Simulation summary

Si(111) with an overlayer of Si3N4, N atom (bonded to 1 H at 1.02 Å and 2 Si at 1.71 to 1.76 Å; 2.9 Å from the defect's centre; 5.6 Å into the amorphous Si3N4 from the other interface) at an N vacancy (charge +1; 3.6 Å into the amorphous Si3N4 from the interface) in a stack by HSE06 ΔSCF (remark: atoms' shifts narrowly missed their lab check; one small model of the interface; atoms move off their sites) -> defect-induced shift in the N 1s binding energy of the same atom 1.09 eV
Si3N4 on the polar faces of GaN, N atom (bonded to 3 Si at 1.75 to 1.95 Å; 2.4 Å from the defect's centre; 3.6 Å into the amorphous Si3N4 from the interface at the N face (000-1) of GaN) at interstitial H (charge +1; 1.9 Å into the amorphous Si3N4 from the interface at the N face (000-1) of GaN) in a stack by PBEsol ΔSCF on HSE06 geometries (remark: atoms' shifts narrowly missed their lab check; one small model of the interface; includes this model's interface dipole) -> E_B(N 1s) − ⟨E_B⟩(N 1s inside defect-free GaN) 1.17 eV, ΔE_init(N 1s) relative to the mean binding energy inside defect-free GaN 0.72 eV, core-hole screening term in the nitrogen 1s photoemission shift from the mean line inside the GaN before the defect is introduced 0.45 eV
Ru(0001), with a full layer of H in fcc hollows, N atom (bonded to 2 H and C, and to Ru of the surface) of intact adsorbed MeNH2, coverage 0.99 per nm² by PBEsol ΔSCF on r2SCAN+rVV10 geometries (remark: not checked against measurements) -> core-level N 1s binding-energy shift (relative to N bonded to 2 H and C in gaseous MeNH2, after adding the adsorbate-free surface's work function) -0.46 eV
bare, unpassivated amorphous InGaZnO4, N atom (bonded to 2 C and Ta, and to Ga of the surface) of intact adsorbed Ta(NMe2)5, surface coverage 0.86 nm⁻² by r2SCAN ΔSCF on r2SCAN+rVV10 geometries (remark: not checked against measurements; one small patch, and a learned potential made the glass; partly dissociated, with a bond stretched by over 18%; at best metastable, as a reacted form is lower; a bond of the surface opens) -> ΔBE(N 1s) referenced to N with 2 C neighbors and one Ta neighbor in gaseous Ta(NMe2)5, 5-atom average 1.31 eV, initial-state part of the N 1s shift relative to N bonded to 2 C and Ta in gaseous Ta(NMe2)5, a mean over 5 such atoms 2.29 eV, ΔE_FS, final-state part of the N 1s CLS referenced to N bound to 2 C and Ta in gaseous Ta(N(CH3)2)5, mean of 5 such atoms -0.98 eV